Calculations on Ga$_{3}$Al$_{2}$Bi$_{4}$Sb (P1) with r²SCAN+D4 yield an electronic density of states near the Fermi level (within about 0.4 eV) of 0.040 states/eV per atom and an enthalpy of mixing ΔH$_{mix}$ from the C2 end members Ga$_{3}$Al$_{2}$Sb$_{5}$ and Ga$_{3}$Al$_{2}$Bi$_{5}$ of 4.039 meV per atom.

Calculations on In$_{3}$Ga$_{2}$Al$_{2}$As$_{7}$ (R3m) with HSE06 hybrid DFT yield a calculated bandgap energy of 0.96 eV.